Simulation summary

crystal & space group & system & method & result \\
\hline
epsilon-I$_4$Te & - & +2.25% axial strain in the [001] direction & PBE0@PBE & calculated E$_g$ (direct) 3.122 eV \\
monoclinic PtSe$_3$SnTe$_3$Zr & Cm, monoclinic & - & optB88-vdW & N(E) within ~0.4 eV of E$_F$ 0.230 states/eV per atom \\
triclinic BiCl$_4$Te$_2$ & P$\bar{1}$, triclinic & at the lattice parameters of BiTe$_2$Br$_4$ & HSE06+D3 & calculated E$_g$ (direct) 1.877 eV \\
rhombohedral Ba$_2$BrP & R$\bar{3}$m, rhombohedral & - & HSE06 & calculated E$_g$ (direct) 1.998 eV; G$_{VRH}$ 15.82 GPa; Young's modulus E in the Hill approximation 39.92 GPa; elastic stiffness constant C$_{11}$ 54.50 GPa; elastic stiffness constant C$_{12}$ 17.15 GPa; elastic stiffness constant C$_{13}$ 17.77 GPa \\
MnCo5P & P4/mmm & - & MACE-MPA-0 (machine-learned potential) & average volume per atom 11.2 Å³ per atom \\
hexagonal AgAu$_2$Ca$_3$Tl$_3$ & P$\bar{6}$2m, hexagonal & - & r2SCAN & E$_{form}$ -0.55 eV per atom \\
hexagonal GePdTi & P$\bar{6}$2m, hexagonal & +1.6% axial strain in the [0001] direction & r2SCAN & N(E) within ~0.2 eV of E$_F$ 0.524 states/eV per atom; strain-induced change in total energy 1.663 meV per atom; applied uniaxial stress (σ > 0 for tension) 1.798 GPa \\
monoclinic CdPbSe$_3$Sn$_2$Te & C2, monoclinic & - & PBEsol & calculated band gap 0.00 eV \\